{"compound": "adsorbate-free Si(001)-(2×1)", "system": "reaction H2O(g) → OH* + H* (dissociative adsorption) at the two atoms of one dimer (bare Si and bare Si), in-plane supercell area 2.36 nm²", "method": "rev-vdW-DF2//r²SCAN+rVV10", "remark": "r2SCAN+rVV10 missed its lab check on barriers", "E_a (relative to the adsorbed state) [eV]": 0.35, "relative energy of the transition state (zero = separated reactants) [eV]": -0.44, "energy barrier of the reverse step [eV]": 1.97}
{"compound": "β-phase Si3N4(0001) with mixed surface termination, 6.0 NH2 plus 6.0 NH per nm²", "system": "etch step (*N)2(*NH)Si(NH2) + HF(g) → (*N)(*NH)SiF(NH2) + *NH (HF breaking the Si-N back bond (to *N), with a neighbouring group of the surface as the proton's relay), 1.50 nm² slab cell", "method": "rev-vdW-DF2//r²SCAN+rVV10", "remark": "r2SCAN+rVV10 missed its lab check on barriers", "activation energy E_a, referenced to the adsorbed state [eV]": 1.90, "apparent activation barrier relative to the separated reactants [eV]": 1.19}
{"compound": "amorphous SiO2 with 4.1 OH per nm²", "system": "etch step (*O)Si(OH)3 + HCOOH(g) → *OH + Si(OCHO)(OH)3(g) (HCOOH breaking the last Si-O back bond; once the site has reacted with 2 H2O), at the Si that starts bonded to O at 1.61, O at 1.61, O at 1.63 and O at 1.65 Å, whose 1.63 Å bond breaks, 1.45 nm² cell", "method": "HSE06-D3(BJ)//r²SCAN+rVV10 with a ωB97M-V cluster correction", "remark": "r2SCAN+rVV10 missed its lab check on barriers; a higher saddle may lie on the way; one patch of a glass that a learned potential made; one site of one small amorphous model; the surface is metastable, as it has a lower form", "forward barrier from the adsorbed state [eV]": 1.84, "transition state energy E_TS referenced to the free reactants [eV]": 0.91, "reverse activation energy relative to the adsorbed products [eV]": 1.35, "largest forward energy span between any two states of the reaction profile, including desorption [eV]": 1.84}
{"compound": "otherwise clean Si0.5Ge0.5 (001) surface with its 2×1 reconstruction", "system": "reaction Cl* + H* → HCl(g) (recombinative desorption) at neighbouring atoms of two dimers in one row (Si-Cl and Si-H), in-plane supercell area 2.46 nm²", "method": "rev-vdW-DF2//r²SCAN+rVV10", "remark": "r2SCAN+rVV10 missed its lab check on barriers; no saddle was found; one random arrangement of the alloy", "activation energy E_a [eV]": 2.41}
{"compound": "clean rhodium (111) surface", "system": "reaction InMe3 → InMe2* + Me* (dissociative adsorption), in-plane supercell area 0.99 nm²", "method": "r²SCAN+rVV10", "remark": "this method missed its lab check on barriers; no saddle was found; r2SCAN+rVV10's magnetism here may be an artefact", "forward barrier from the beginning of the reaction path [eV]": 0.00}
{"compound": "bare TiSi2(001) in the C54 phase", "system": "reaction Ru(acac)2(CO)2 → Ru(acac)(CO)2* + acac* (with further changes of bonds; Ru(acac)2(CO)2 = bis(acetylacetonato)dicarbonylruthenium), in-plane cell area 1.57 nm²", "method": "optB88-vdW//r²SCAN+rVV10", "remark": "r2SCAN+rVV10 missed its lab check on barriers; a higher saddle may lie on the way; a lower, reacted state exists; crowded by its periodic images; includes a rearrangement of the surface; its electronic state is in doubt; other bonds change too; the adsorbed molecule has a nearly broken bond; the slab has a lower form", "activation energy E_a referenced to the adsorbed state [eV]": 1.10}
{"compound": "otherwise H-covered 4H-SiC(000-1) with bilayer steps", "system": "reaction H2(g) + Cl* → H* + HCl(g) (exchange with a surface group; the two bonds swap partners) at a surface Si atom at a step's edge, a neighbouring Si bears H, 2.62 nm² cell", "method": "HSE06-D3(BJ)//r²SCAN+rVV10", "remark": "not checked against measurements", "E_a (relative to the adsorbed state) [eV]": 2.56, "relative energy of the transition state (zero = separated reactants) [eV]": 2.50, "reverse activation energy from the adsorbed products [eV]": 1.83}
{"compound": "amorphous Al2O3 with 7.2 OH per nm²", "system": "reaction O-[C3H9Si]* + Mo(NtBu)2(NMe2)2 → O-Mo(NtBu)2(NMe2)* + [C3H9Si]NMe2 (Mo(NtBu)2(NMe2)2 = bis(tert-butylimido)bis(dimethylamido)molybdenum) at a full inhibitor layer of (dimethylamino)trimethylsilane (bound by SiMe3(NMe2) + H* → SiC3H9* + C2H7N; 2.7 per nm²), less one molecule per cell,, 1.11 nm² cell", "method": "HSE06-D3(BJ)//r²SCAN+rVV10", "remark": "not checked against measurements; crowded by its periodic images; one patch of a glass that a learned potential made; the slab has a lower form", "activation energy E_a referenced to the adsorbed state [eV]": 1.77}